Computed values

crystal & space group & system & functional & remark & result \\
\hline
Zn$_{3}$S$_{2}$Se & Imm2 & (010) facet, 17.3 Å film & GLLB-SC & - & calculated smallest direct gap 3.298 eV \\
Pb$_{6}$SeTe$_{5}$ & P$\bar{3}$m1 & - & r2SCAN & doubtful & mean electron mass 0.18 electron masses \\
CaZnO$_{2}$ & P$\bar{4}$m2 & Sn dopant on a Zn site, 1 in 8 & HSE06@PBE & - & calculated gap between filled and empty levels 1.150 eV \\
VZn3 & Pm-3m & (111) surface, 8.7 Å film & WC & - & density of states within about 0.2 eV of the Fermi level 1.048 states/eV per atom \\